DFT results

formula, symmetry, system, theory, remark, substitution energy [eV]
monoclinic NbGdO4, -, "N_O (3-fold site), 1 in every 16 substituted", r2SCAN, doubtful: it includes the strain energy of another functional's geometry, 5.36
Hf2Ti3C2N3, R-3m, "Sn_Hf, 1 in every 8 substituted", PBEsol, -, 6.08
SnCdPSb, P1, "Bi_Sn, 1 in every 10 substituted", PET-OMat-S (machine-learned potential), -, 0.96
Bi2OS2, Cmc21, "Sn_Bi (3-fold site), 1 in every 12 substituted", r2SCAN, -, 0.48
TiHf3S4Se4, P-3m1, "N_S (site 2 of 2), 1 in every 12 substituted", r2SCAN+D3(BJ), doubtful, 1.73
ZrHfGe2As2, P4mm, "P_As (5-fold site), 1 in every 8 substituted", r2SCAN+rVV10+SOC, -, -0.08
Mo3Hf2Ge4, P21/c, "Ga_Ge (next to 1 Ge, 3 Hf and 5 Mo), 1 in every 16 substituted", PBEsol, -, -0.04
Pd9ZrY2, P4/mmm, "In_Pd (site 4 of 4), 1 in every 18 substituted", HSE06, doubtful: it includes the strain energy of another functional's geometry, 0.65